Calculated properties

The indium–sulfur complex (In_Hf–S_O) in monoclinic HfO2 (charge 0, spin 1/2, on the O site with 3 Hf at a mean 2.08 Å, about C1 symmetry, nucleus: O with 4 Hf at 2.15 to 2.24 Å, 2.85 Å from the atom with the most spin) was studied in r2SCAN on HSE06 geometries (remark: this charge is never the stable one), where its e²qQ/h for ¹⁷O equals -0.61 MHz and its local spin population from Voronoi analysis equals 0.043 electrons.

An yttrium dopant on a zirconium site in monoclinic ZrO2 (charge 0, spin 1/2, about C1 symmetry, nucleus: O with 3 Zr at 2.05 to 2.16 Å, 2.7 Å from the atom with the most spin) was studied in r2SCAN on HSE06 geometries (remark: a lower, rearranged state exists), where its e²qQ/h for ¹⁷O equals -0.65 MHz and its local spin population from Voronoi analysis equals 0.043 electrons.

Within r2SCAN on HSE06 geometries, a gold dopant on an aluminum site in corundum (Al2O3) (charge -1, spin 1/2, about C1 symmetry, nucleus: O with 3 Al at 1.82 to 1.95 Å and 1 Au at 2.28 Å, 2.28 Å from the atom with the most spin) is found to have an e²qQ/h for ¹⁷O of 1.85 MHz and a local spin population from Voronoi analysis of 0.100 electrons.

Fe on Ga's site next to Ge on Ga's site in β-Ga2O3 [C2/m] (charge +1, spin 5/2, on the Ga site with 4 O at a mean 1.84 Å and the Ga site with 6 O at a mean 2.00 Å, about C1 symmetry, nucleus: O with 2 Ga at 1.84 to 1.93 Å and 1 Fe at 1.95 Å, 1.95 Å from the atom with the most spin) was studied in r2SCAN on HSE06 geometries, where its e²qQ/h for ¹⁷O equals 4.40 MHz and its local spin population from Voronoi analysis equals 0.155 electrons.

The phosphorus–hydrogen complex (P_Si–H_i) in ZrSiO4 [#141] (charge -1, spin 1/2, about C1 symmetry, nucleus: O with 1 Si at 1.61 Å and 2 Zr at 2.19 to 2.23 Å, 2.23 Å from the atom with the most spin) was studied in DD-PBE0 on HSE06 geometries (remark: this charge is never the stable one; the sign means little, as η is near 1), where its e²qQ/h for ¹⁷O equals -2.79 MHz.

Sn on Si's site next to interstitial Na in alpha-quartz SiO2 [P3221] (charge 0, spin 1/2, about C1 symmetry, nucleus: O with 1 Si at 1.59 Å, 1 Sn at 2.03 Å and 1 Na at 2.19 Å, 2.03 Å from the atom with the most spin) was studied in r2SCAN on HSE06 geometries, where its e²qQ/h for ¹⁷O equals -4.89 MHz and its local spin population from Voronoi analysis equals 0.026 electrons.

Within r2SCAN on HSE06 geometries, the gallium–silicon complex (Ga_Ge–Si_Ge) in rutile GeO2 (charge 0, spin 1/2, about Cs symmetry, nucleus: O with 1 Si at 1.84 Å, 1 Ge at 2.05 Å and 1 Ga at 2.08 Å, with the most spin) is found to have an e²qQ/h for ¹⁷O of -4.12 MHz and a local spin population from Voronoi analysis of 0.490 electrons.

Within PBEsol on HSE06 geometries, a vanadium dopant on a hafnium site in hafnon (HfSiO4) (charge -2, spin 3/2, about C2v symmetry, nucleus: O with 1 Si at 1.60 Å, 1 V at 2.12 Å and 1 Hf at 2.16 Å, 2.12 Å from the atom with the most spin, mean of 2 alike) (remark: the sign means little, as η is near 1) is found to have an e²qQ/h for ¹⁷O of -2.32 MHz.

A platinum dopant on a hafnium site in ordered Hf0.5Zr0.5O2 [#7] (polar orthorhombic phase, Hf and Zr in alternate (001) planes, charge -1, spin 1/2, about C1 symmetry, nucleus: O with 2 Zr at 1.99 to 2.09 Å and 1 Pt at 2.20 Å, 2.2 Å from the atom with the most spin) was studied in r2SCAN on HSE06 geometries, where its e²qQ/h for ¹⁷O equals -4.09 MHz and its local spin population from Voronoi analysis equals 0.200 electrons.

The silver–vacancy complex (Ag_Zn–V_Zn) in zincite (ZnO) (charge -2, spin 1/2, about Cs symmetry, nucleus: O with 4 Zn at 1.95 to 1.98 Å, 4.75 Å from the atom with the most spin, mean of 2 alike) was studied in PBEsol on HSE06 geometries, where its e²qQ/h for ¹⁷O equals 0.49 MHz and its local spin population from Voronoi analysis equals 0.010 electrons.